First-principles data

dissociation of adsorbed AlH2(N(CH3)2) into adsorbed AlH(N(CH3)2) and an adsorbed H atom on the (110) surface of Mo / harmonic transition-state theory on r²SCAN+rVV10//rev-vdW-DF2 (remark: the same calculation in rev-vdW-DF2 missed its lab check on barriers) / log10 of the forward rate constant in s⁻¹ (200 °C) 12.7 / log10 of the forward rate constant in s⁻¹ (300 °C) 12.8 / log10 of the forward rate constant in s⁻¹ (400 °C) 12.8 / log10 of the reaction probability per collision from the gas (300 °C) 0.0